Computed values

- ordered Sr0.25Ca0.75Au [P3m1, no. 156]: HSE06 calculated electronic band gap 0.00 eV
- BaGeO3 [R-3m], on the lattice of BaSiO3: rigid-ion Morse (force field) elastic tensor component C44 67.18 GPa, Poisson's ratio from the Hill-averaged bulk and shear moduli 0.300, polycrystalline longitudinal sound velocity 6.465 km/s, isotropic aggregate VS 3.454 km/s, Debye temperature derived from elastic moduli 497.4 K
- PtMn3 [Pm-3n, no. 223], moments aligned in the same direction: BLYP density of states within about 0.2 eV of the Fermi energy 1.426 states/eV per atom, spin polarization around the Fermi energy -3.02 %, maximum local spin moment 0.596 μ_B [expt.: PtMn3 (cubic, Pm-3m): ordered moment 3 μB (for Mn, 77 K)]
- Mg2HgZnSe3S [Cm], at 1.5 GPa: mBEEF calculated minimum direct band gap 1.928 eV